r²SCAN gives Sn₃P₄ (P4̄3m) (-0.8% biaxial strain in the (111) plane) a photon energy at which the absorption coefficient reaches 10 μm⁻¹ of 1.823 eV, a power reflection coefficient at 589 nm of 41.23 %, an index of refraction at 589 nm of 4.402, a k (589 nm) of 0.881, an index of refraction at 193 nm of 1.285 and a k (193 nm) of 2.580.